Computed values

Q: What does r²SCAN give for an In atom (neighbours O at 2.08, 2.08, 2.23, 2.40 and 2.47 Å; nearest metal Zn at 2.98 Å; 3.77 Å from the defect) at an O vacancy holding one H (charge 0; as H on metal; the missing O was bonded to 2 Ga and 1 Zn; nearest metals Ga at 1.7 Å, Ga at 1.8 Å, Zn at 3.1 Å, Zn at 3.4 Å and In at 3.8 Å) in low-density amorphous structure of InGaZnO4 at 5.24 grams per cubic centimetre (remark: a learned potential made the glass; this form is never the stable one in HSE06)?
A: The l = 0 component of the spin population in the atom's PAW augmentation sphere is 0.031 electrons, the on-site p spin magnetisation within the PAW radius is 0.030 electrons and the spin-up minus spin-down d occupation in the atom's PAW sphere is 0.010 electrons.